Calculated properties

Compound	Symmetry	System	Method	Remark	Result	experiment
ordered Hf0.5Zr0.5Se2	-	2D form, +3% biaxial strain in its plane	optB88-vdW	-	min. optical phonon freq. at Γ (imag. as negative) 54.14 1/cm	-
cubic AlPtMo6	Pm-3	-	PET-OMat-S (machine-learned potential)	-	min. optical phonon freq. at Γ (imag. as negative) 103.3 1/cm	-
tetragonal ordered W0.5Mo0.5O3	P4mm	-	PBE	doubtful	min. optical phonon freq. at Γ (imag. as negative) -364.5 1/cm	-
cuprite (Cu2O)	-	+4.5% biaxial strain in the (001) plane, other dimensions held	rigid-ion Morse (force field)	-	min. optical phonon freq. at Γ (imag. as negative) 65.91 1/cm	-
trigonal VBGe2	P3m1	-	PBEsol	-	min. optical phonon freq. at Γ (imag. as negative) 145.8 1/cm	-
Ge3As4	Fd-3m	-	PBE	-	min. optical phonon freq. at Γ (imag. as negative) -32.35 1/cm	-
cubic CuLiS	F-43m	at 4 GPa	r²SCAN+D3(BJ)	-	min. optical phonon freq. at Γ (imag. as negative) 194.2 1/cm; average ε∞ 6.509	-
trigonal ZrRbCsF6	P3m1	-	PET-MAD-S 1.6 (machine-learned potential)	-	min. optical phonon freq. at Γ (imag. as negative) 44.70 1/cm	-
ScMn2AlAs	I4mm	-	SevenNet-0 (machine-learned potential)	-	min. optical phonon freq. at Γ (imag. as negative) 77.18 1/cm	-
NbS2	-	2D form	PBEsol	-	min. optical phonon freq. at Γ (imag. as negative) 215.6 1/cm	-
rhombohedral ordered Cd0.5Zn0.5Te	R3m	-2.4% biaxial strain in the (0001) plane	PBE	-	min. optical phonon freq. at Γ (imag. as negative) 31.47 1/cm	-
Nb3AsP2	Cm	Cm order with 25% unlike pairs	PET-MAD-S 1.6 (machine-learned potential)	-	min. optical phonon freq. at Γ (imag. as negative) 118.3 1/cm	-
tetragonal ordered Cs0.5Na0.5F	P4/mmm	-	PBE+D3	-	min. optical phonon freq. at Γ (imag. as negative) -140.8 1/cm	-
MgPt3N3F3	Pm	-	PET-MAD-S 1.6 (machine-learned potential)	-	min. optical phonon freq. at Γ (imag. as negative) 53.10 1/cm	-
TaS2	-	2D form	PBEsol	-	min. optical phonon freq. at Γ (imag. as negative) 226.0 1/cm	-
Zn3VN3	P63/mmc	-	PET-OMAD-S (machine-learned potential)	-	min. optical phonon freq. at Γ (imag. as negative) 83.68 1/cm	-
CuBr2	-	sheet	LDA	-	min. optical phonon freq. at Γ (imag. as negative) 53.15 1/cm	-
hexagonal RuTiC	P-62m	-	PET-MAD-S 1.6 (machine-learned potential)	-	min. optical phonon freq. at Γ (imag. as negative) 131.9 1/cm	-
tetragonal ordered Sn0.5Si0.5O2	I41md	-	SevenNet-0 (machine-learned potential)	-	min. optical phonon freq. at Γ (imag. as negative) -153.2 1/cm	-
trigonal Al3As2Sb	P3m1	+1.5% uniaxial strain along [0001], other dimensions held	PBEsol	-	min. optical phonon freq. at Γ (imag. as negative) 51.96 1/cm	-
anatase TiO2	I41/amd	-1.5% uniaxial strain along [001]	PBE	-	min. optical phonon freq. at Γ (imag. as negative) 112.1 1/cm; average ε∞ 6.728; isotropically averaged refractive index n(λ → ∞) 2.594; extraordinary minus ordinary refractive index -0.103	unstrained TiO2 (anatase, I41/amd): electronic permittivity 6.25 (at 600 nm), refractive index 2.55 (visible), size of the birefringence 0.073 (at 589 nm, uniaxial negative)
trigonal ordered In0.125Ga0.875Te0.375Se0.625	P3m1	-	PET-MAD-S 1.6+D3(BJ) (machine-learned potential)	-	min. optical phonon freq. at Γ (imag. as negative) 12.04 1/cm	-
orthorhombic HfNb2Si6	C222	-	PET-OMat-S (machine-learned potential)	-	min. optical phonon freq. at Γ (imag. as negative) 108.8 1/cm	-
trigonal ordered Sc0.5Al0.5N	P3m1	on the lattice of GaAlN2	PBEsol	-	min. optical phonon freq. at Γ (imag. as negative) 176.3 1/cm; average ε∞ 5.935; isotropically averaged refractive index n(λ → ∞) 2.436; extraordinary minus ordinary refractive index -0.039	-
CsCrS2	R-3m	-	MACE-MPA-0 (machine-learned potential)	-	min. optical phonon freq. at Γ (imag. as negative) 71.11 1/cm	-
C54 Al2Ru	-	+2% uniaxial strain along [100], other dimensions held	r²SCAN	-	min. optical phonon freq. at Γ (imag. as negative) 121.2 1/cm	-
hcp Ta	-	-	LDA	-	min. optical phonon freq. at Γ (imag. as negative) -64.78 1/cm	-
GaAlNP	P3m1	-	PBEsol	-	min. optical phonon freq. at Γ (imag. as negative) 118.3 1/cm	-
cubic MnPtSi	F-43m	-	PBE	-	min. optical phonon freq. at Γ (imag. as negative) 223.1 1/cm	-
orthorhombic Pt3BaO6	Cmmm	-	MACE-MPA-0 (machine-learned potential)	-	min. optical phonon freq. at Γ (imag. as negative) 69.62 1/cm	-
tetragonal ordered Cs0.5Rb0.5Cl0.5I0.5	P4mm	-	optB88-vdW	-	min. optical phonon freq. at Γ (imag. as negative) 16.76 1/cm	-
NbAl5	P6322	-	PBE	-	min. optical phonon freq. at Γ (imag. as negative) 119.6 1/cm	-